1. Ba3SrHf2Se4S4 (space group P1): r²SCAN theoretical band gap 3.00 eV
2. TiBiS$_2$ (space group P$\bar{6}$m2), at the lattice parameters of TiBiSe$_2$: LDA (VWN) theoretical band gap 0.00 eV
3. NbO (space group Pm-3m): r²SCAN theoretical band gap 0.00 eV; vs experimental value: band gap 0 eV (NaCl type, a metal, no gap)
4. InGa$_6$P$_7$ (space group R3m), pressurized to 4 GPa: r²SCAN theoretical band gap 1.43 eV
5. Ga$_2$SbP (space group I$\bar{4}$2d): GW (G0W0@PBEsol) theoretical band gap 1.53 eV
6. KLi2F3 (space group Immm): evGW0@PBEsol theoretical band gap 11.74 eV
7. tetragonal Pt$_2$Si, sheared by +1.8% between the [110] and [001] axes: r²SCAN theoretical band gap 0.00 eV
8. V5Mo (space group P-3m1): HSE06 theoretical band gap 0.00 eV
9. Sc4In3N7 (space group R3m), -4.5% uniaxial strain along [0001]: DD-r²SCANH theoretical band gap 2.00 eV
10. ZrTiZn (space group P4/nmm), on the lattice of ZrTiCu: LDA theoretical band gap 0.00 eV
11. MgRhSi (space group P$\bar{6}$2m), at the lattice parameters of MgRhGa: HSE06 theoretical band gap 0.00 eV
12. Al4CO4 (space group Cmc21): evGW0@r²SCAN theoretical band gap 6.21 eV
13. AgAuN$_4$Te$_2$ (space group P$\bar{1}$), uniaxial strain ε = +0.75% along [010]: r²SCAN+D3(BJ)-ATM+SOC theoretical band gap 0.29 eV
14. CsKCd2SPo2 (space group Cm), +3.6% biaxial strain in the (001) plane: rev-vdW-DF2 theoretical band gap 0.78 eV
15. ordered K0.5Rb1.5PtH2 (space group P-4m2, #115), -0.8% [100] uniaxial strain: ωB97X theoretical band gap 6.81 eV
16. TiGaAl$_2$ (space group I4/mmm), at the lattice parameters of ZrGaAl$_2$: r²SCAN theoretical band gap 0.00 eV